Calculated properties

With LDA, we obtain for a 2D sheet of Li2HOCl (P4mm) (2 layers) a cleavage energy of 1.35 J/m2.
With PBEsol+SOC, we obtain for the Ir5Co(10-10) surface (P-62m) (4.0 Å film) (remark: not the ground state) a total magnetic moment per atom of 0.44 μB/atom.
Calculations on silicon incorporated on the gallium sublattice (SiGa) (4-fold site) in ordered Mg0.5Zn0.5Ga2O4 (C2/m) (1 in 8) with GGA-PBEsol yield a ΔE_sub of -0.41 eV.
With HSE, we obtain for Sn substituting for Sc in wolframite-type ScTaO4 (P2/c) (1 in 4) a ΔE_sub of 7.42 eV.